Al4TeSeS2 (P3m1), neutral Al vacancy (site 1 of 4), 32-atom cell / PBE+D3(BJ) / mean outward shift of the defect site's first shell of neighbours: -0.414 Å / largest shift of a host atom: 0.903 Å
trigonal Ge3Si3N8 (P3), V_N[0] (site 3 of 8), 28 atoms per supercell / PBEsol / mean outward shift of the defect site's first shell of neighbours: -0.053 Å / largest shift of a host atom: 0.082 Å
orthorhombic Co3NiSi8 (Cmmm), V_Co[0] (site 2 of 2), 24 atoms per supercell / PBE / mean outward shift of the defect site's first shell of neighbours: -0.038 Å / largest shift of a host atom: 0.059 Å
monoclinic LiAgSe (P21), Ag_Li[0] (4-fold site), 24 atoms per supercell / PBEsol / mean outward shift of the defect site's first shell of neighbours: 0.091 Å / largest shift of a host atom: 0.448 Å
monoclinic SnSi5 (P2/m), V_Sn[0], 24 atoms per supercell / PBE / mean outward shift of the defect site's first shell of neighbours: -0.544 Å / largest shift of a host atom: 1.296 Å
NiSi2 (Fm-3m), neutral Si vacancy, 24-atom cell / PBE / mean outward shift of the defect site's first shell of neighbours: 0.047 Å / largest shift of a host atom: 0.060 Å
2H-SiC (P63mc), neutral Si vacancy, 48-atom cell / PBE / mean outward shift of the defect site's first shell of neighbours: 0.172 Å / largest shift of a host atom: 0.181 Å
trigonal TaWMo2N4 (P3m1), Mo_W[0], 32 atoms per supercell / PBEsol / mean outward shift of the defect site's first shell of neighbours: 0.011 Å / largest shift of a host atom: 0.022 Å
rhombohedral CdSnTe3 (R3m), Cd_Te[0] (next to 3 Cd and 3 Sn), 35 atoms per supercell / PBE / mean outward shift of the defect site's first shell of neighbours: 0.069 Å / largest shift of a host atom: 0.269 Å
InGaAsP (Pmm2), neutral Ga-on-As antisite (next to 4 Ga), 24-atom cell / PBEsol / mean outward shift of the defect site's first shell of neighbours: 0.015 Å / largest shift of a host atom: 0.043 Å
trigonal Ca3Ag3AsP2 (P3), V_Ca[0], 27 atoms per supercell / PBEsol / mean outward shift of the defect site's first shell of neighbours: -0.039 Å / largest shift of a host atom: 0.107 Å
trigonal Al3As2Sb (P3m1), V_Al[0] (next to 3 As and 1 Sb), 54 atoms per supercell / r2SCAN / mean outward shift of the defect site's first shell of neighbours: -0.182 Å / largest shift of a host atom: 0.523 Å
rhombohedral Zr4CN3 (R-3m), V_C[0], 32 atoms per supercell / PBE / mean outward shift of the defect site's first shell of neighbours: 0.075 Å / largest shift of a host atom: 0.076 Å
tetragonal potassium tantalate (KTaO3) (P4/mmm), V_K[0], biaxially strained by -1% in the (001) plane, cell of 30 atoms / PBE / mean outward shift of the defect site's first shell of neighbours: 0.024 Å / largest shift of a host atom: 0.032 Å
CuInSn2O6 (R3), neutral In vacancy, 40-atom cell / PBE / mean outward shift of the defect site's first shell of neighbours: 0.125 Å / largest shift of a host atom: 1.170 Å
trigonal B3P2Sb (P3m1), V_P[0] (site 1 of 2), 24 atoms per supercell / PBE / mean outward shift of the defect site's first shell of neighbours: 0.704 Å / largest shift of a host atom: 0.862 Å
trigonal TiMo2SiC4 (P3m1), V_Mo[0] (site 3 of 4), 48 atoms per supercell / r2SCAN / mean outward shift of the defect site's first shell of neighbours: 0.245 Å / largest shift of a host atom: 0.310 Å
orthorhombic Hf3ZrN4 (Cmmm), V_Zr[0], 32 atoms per supercell / PBE / mean outward shift of the defect site's first shell of neighbours: 0.047 Å / largest shift of a host atom: 0.082 Å
tetragonal Cd2SeTe (P-4m2), Cd_Te[0], 32 atoms per supercell / PBEsol / mean outward shift of the defect site's first shell of neighbours: -0.136 Å / largest shift of a host atom: 0.780 Å
rhombohedral Hf5CN4 (R-3m), V_N[0] (site 1 of 2), 30 atoms per supercell / PBE / mean outward shift of the defect site's first shell of neighbours: 0.053 Å / largest shift of a host atom: 0.075 Å
Zr3TaC4 (R-3m), neutral Zr vacancy (site 1 of 2), 32-atom cell / r2SCAN / mean outward shift of the defect site's first shell of neighbours: 0.088 Å / largest shift of a host atom: 0.095 Å
trigonal In4Se3S (P3m1), V_Se[0] (site 2 of 3), 32 atoms per supercell / PBE+D3(BJ) / mean outward shift of the defect site's first shell of neighbours: -0.267 Å / largest shift of a host atom: 0.272 Å
tetragonal CuAuSn (I4/mmm), Au_Cu[0], 30 atoms per supercell / PBEsol / mean outward shift of the defect site's first shell of neighbours: 0.054 Å / largest shift of a host atom: 0.136 Å
rhombohedral Sn3Ge3N8 (R3), V_Ge[0], 28 atoms per supercell / PBE / mean outward shift of the defect site's first shell of neighbours: 0.274 Å / largest shift of a host atom: 0.611 Å
W3MoGeSi7 (Cm), neutral W vacancy (site 1 of 3), 36-atom cell / PBEsol / mean outward shift of the defect site's first shell of neighbours: -0.047 Å / largest shift of a host atom: 0.129 Å
CdZnO2 (P-4m2), neutral Cd vacancy, under -2.4% of biaxial strain in the (001) plane (on the ordered crystal's own axes), 32-atom cell / PBEsol / mean outward shift of the defect site's first shell of neighbours: 0.063 Å / largest shift of a host atom: 0.292 Å
triclinic BiSb5S4Te5 (P1), V_Sb[0] (site 4 of 5), 30 atoms per supercell / r2SCAN+D3(BJ) / mean outward shift of the defect site's first shell of neighbours: 0.092 Å / largest shift of a host atom: 0.673 Å
monoclinic TiGeSi (C2/c), V_Ti[0], 36 atoms per supercell / PBE / mean outward shift of the defect site's first shell of neighbours: -0.042 Å / largest shift of a host atom: 0.192 Å
Ta2W3Ge5Si5 (Cm), neutral Si vacancy (next to 1 Ge, 4 Si, 4 Ta and 1 W), 45-atom cell / PBEsol / mean outward shift of the defect site's first shell of neighbours: 0.002 Å / largest shift of a host atom: 0.088 Å
trigonal GaY2N3 (P3m1), Y_Ga[0] (site 2 of 2), 36 atoms per supercell / PBEsol / mean outward shift of the defect site's first shell of neighbours: 0.217 Å / largest shift of a host atom: 0.278 Å
hexagonal WMoS2Se2 (P-6m2), V_S[0], biaxially strained by -1.5% in the (0001) plane (ordered-cell indices), supercell of 24 atoms / PBE+D3(BJ) / mean outward shift of the defect site's first shell of neighbours: -0.043 Å / largest shift of a host atom: 0.050 Å
orthorhombic lithium chloride (LiCl) (Immm), V_Cl[0], biaxially strained by -2% in the (110) plane, cell of 32 atoms / PBEsol / mean outward shift of the defect site's first shell of neighbours: -0.035 Å / largest shift of a host atom: 0.048 Å